Simulation summary

compound  symmetry  theory  result
Nb-Fe-Au compound NbFe2Au7  P4/mmm, no. 123  DFT (r2SCAN)  density ρ 15.72 g/cm3; energy above the lowest-energy combination of other phases 109 meV/atom; cohesive energy Ec 3.91 eV atom⁻¹; total DOS at the Fermi energy 0.69 per eV per atom
Ru4B5 (ruthenium boride)  P63/mmc, no. 194  DFT (r2SCAN)  density ρ 8.76 g/cm3; energy above the lowest-energy combination of other phases 0 meV/atom; cohesive energy Ec 6.60 eV atom⁻¹; total DOS at the Fermi energy 0.23 per eV per atom
Fe-Al compound Fe5Al4  I4/mmm, no. 139  DFT (r2SCAN)  density ρ 5.53 g/cm3; energy above the lowest-energy combination of other phases 71 meV/atom; cohesive energy Ec 4.36 eV atom⁻¹; total DOS at the Fermi energy 0.49 per eV per atom
MoTcBr7 (molybdenum technetium bromide)  C2/m, no. 12  r2SCAN+rVV10  density ρ 5.28 g/cm3; energy above the lowest-energy combination of other phases 57 meV/atom; cohesive energy Ec 3.16 eV atom⁻¹
Nb-Mn-Pd compound Nb5Mn4Pd  C2/m, no. 12  DFT (PBEsol)  density ρ 9.07 g/cm3; energy above the lowest-energy combination of other phases 106 meV/atom; total DOS at the Fermi energy 1.26 per eV per atom
Li4Fe4CoAs5 (lithium iron cobalt arsenide)  P4/n, no. 85  DFT (r2SCAN)  density ρ 4.95 g/cm3; energy above the lowest-energy combination of other phases 51 meV/atom; cohesive energy Ec 3.56 eV atom⁻¹; total DOS at the Fermi energy 0.16 per eV per atom
Ti2B2O7  C2/m  DFT (r2SCAN)  density ρ 3.87 g/cm3; energy above the lowest-energy combination of other phases 85 meV/atom; cohesive energy Ec 6.67 eV atom⁻¹
MgZnBeS3 (magnesium zinc beryllium sulfide)  P21/c, no. 14  r2SCAN+rVV10  density ρ 3.12 g/cm3; energy above the lowest-energy combination of other phases 153 meV/atom; cohesive energy Ec 3.92 eV atom⁻¹
Ca2Au2O3 (calcium gold oxide)  C2/m, no. 12  DFT (r2SCAN)  density ρ 6.75 g/cm3; energy above the lowest-energy combination of other phases 109 meV/atom; cohesive energy Ec 4.63 eV atom⁻¹
Fe-Co-Ni compound Fe5Co3Ni2  P4/mmm, no. 123  DFT (r2SCAN)  density ρ 8.32 g/cm3; energy above the lowest-energy combination of other phases 63 meV/atom; cohesive energy Ec 4.80 eV atom⁻¹; total DOS at the Fermi energy 0.86 per eV per atom
Au-Bi compound Au8Bi  P4/nmm, no. 129  DFT (r2SCAN)  density ρ 17.31 g/cm3; cohesive energy Ec 3.29 eV atom⁻¹; total DOS at the Fermi energy 0.269 per eV per atom
MgNi2H3 (magnesium nickel hydride)  Cmce, no. 64  DFT (r2SCAN)  density ρ 5.29 g/cm3; energy above the lowest-energy combination of other phases -18 meV/atom; cohesive energy Ec 3.20 eV atom⁻¹; total DOS at the Fermi energy 0.19 per eV per atom
Ta2Ir5Si (tantalum iridium silicide)  Pmm2, no. 25  DFT (r2SCAN)  density ρ 18.29 g/cm3; energy above the lowest-energy combination of other phases 78 meV/atom; cohesive energy Ec 7.73 eV atom⁻¹; total DOS at the Fermi energy 0.27 per eV per atom
Cu3HfO5 (copper hafnium oxide)  P21/c, no. 14  DFT (r2SCAN)  density ρ 7.53 g/cm3; energy above the lowest-energy combination of other phases 47 meV/atom; cohesive energy Ec 5.32 eV atom⁻¹
PtTi4N3  P63/mmc  DFT (r2SCAN)  density ρ 8.03 g/cm3; energy above the lowest-energy combination of other phases 32 meV/atom; cohesive energy Ec 6.53 eV atom⁻¹; total DOS at the Fermi energy 0.48 per eV per atom
Ti2FeN (titanium iron nitride)  P4/nmm, no. 129  DFT (r2SCAN)  density ρ 5.78 g/cm3; energy above the lowest-energy combination of other phases 60 meV/atom; cohesive energy Ec 5.77 eV atom⁻¹; total DOS at the Fermi energy 0.44 per eV per atom